Computed values

Na2CeUTe4 in P2/m by r2SCAN+rVV10 -> net magnetization 0.0 μ_B/atom
C₃SbZr₄ in P6₃/mmc, no. 194 by r2SCAN meta-GGA -> bulk resistivity times mean free path along the axis where the product is largest 39.1 ×10⁻¹⁶ Ω m²